Calculated properties

With PBEsol+D3, we obtain for Al2SeS in R3m a bulk modulus of 35 GPa.